Calculated properties

Crystal & Case & Theory & Remark & Bond length Hf-O [Å] & Shortest bond length Hf-C [Å] & Longest bond length Hf-C [Å] & Height above the adsorbate-free surface's top heavy atom [Å] \\
\hline
α-cristobalite SiO2(101) with 2.4 OSiMe3 and 2.4 OH per nm² & Hf atom (in a molecule with no bond to the surface; bonded to O and 11 C) of intact adsorbed Hf(MeCp)2Me(OMe), coverage 0.61 per nm² & r2SCAN+rVV10 & one of several forms of this termination & 1.94 & 2.26 & 2.59 & 2.1 \\